When C2H3Cl3 (space group No. 62) is calculated with HSE06 hybrid DFT, the calculated direct band gap is 6.11 eV and the calculated band gap with SOC is 6.11 eV.
When AgScS2 (space group P-3m1) is calculated with HSE06 hybrid DFT, the calculated direct band gap is 2.34 eV and the calculated band gap with SOC is 1.91 eV.
We ran r2SCAN+rVV10 on C12H10Br2CdN4S4 (space group No. 18) and found that its calculated direct band gap is 2.73 eV.
We ran HSE06 hybrid DFT on RbK2GeF8 (space group P2/m) and found that its calculated direct band gap is 4.56 eV.
When Rb2NaVOF5 (space group I4mm) is calculated with HSE06 hybrid DFT, the calculated direct band gap is 4.18 eV.
When Li2Ba2TeO6 (space group No. 166) is calculated with HSE06 hybrid DFT, the calculated direct band gap is 4.66 eV, the calculated band gap with SOC is 4.67 eV and the calculated lowest direct energy gap with spin–orbit effects is 4.67 eV.
We ran HSE06 hybrid DFT on CsNa2I3 (space group Immm) and found that its calculated direct band gap is 4.60 eV, its calculated band gap with SOC is 4.32 eV and its calculated lowest direct energy gap with spin–orbit effects is 4.32 eV.
We ran HSE06 hybrid DFT on LiMnInCl4 (space group No. 11) and found that its calculated direct band gap is 4.51 eV.